Crystal, Symmetry, Case, Theory, Remark, Result
amorphous InGaZnO4 with 6.9 OH groups/nm², -, "Si atom (in H8NSi3; bonded to 3 H and N; one of 2 alike) of reacted trisilylamine (split into H8NSi3 (on O) and H (on Ga)), coverage 0.86 × 10¹⁴ cm⁻²", r2SCAN+rVV10, "one small patch, and a learned potential made the glass; the surface is metastable, as it has a lower form; other products may be lower", shortest Si–H bond length 1.48 Å; longest Si–H bond length 1.49 Å; interatomic distance between bonded Si and N atoms 1.74 Å; height h above the top non-H atom of the adsorbate-free slab 2.0 Å
alpha-quartz SiO2, P3221, "B–N complex (B_Si–N_O), charge state +1, total spin 1/2, approximate point group C1", HSE06, -, integrated spin density summed over all B sites -0.01 electrons; integrated spin density summed over all N sites 0.66 electrons; integrated spin density summed over all O sites 0.33 electrons; integrated spin density summed over all Si sites 0.01 electrons